Computed values

SiMe3(NHSiMe3) adsorbed on bare Si(100), with buckled dimers (p(2×2)), undissociated, 0.85 molecules/nm² by HSE06-D3//r2SCAN+rVV10 (remark: the same calculation in r2SCAN+rVV10 missed its lab check; at best metastable, as a reacted form is lower in r2SCAN+rVV10) => adsorption energy E_ads (negative = exothermic) -1.38 eV
AlMe2Cl adsorbed on amorphous SiO2 with 4.1 F per nm², coverage 0.69 per nm², intact by r2SCAN+rVV10 (remark: not checked against measurements; one small patch, and a learned potential made the glass; counts from the monomer, though the vapour can be largely dimers; the surface is metastable, as it has a lower form; at best metastable, as a reacted form is lower in r2SCAN+rVV10) => adsorption energy E_ads (negative = exothermic) -0.71 eV
acetylacetone (enol) adsorbed on hydroxylated monoclinic HfO2(001), with 7.6 bridging OH per nm², undissociated, 0.95 molecules/nm² by ωB97M-V//r2SCAN+rVV10 (remark: not checked against measurements; at best metastable, as a reacted form is lower in r2SCAN+rVV10) => adsorption energy E_ads (negative = exothermic) -1.25 eV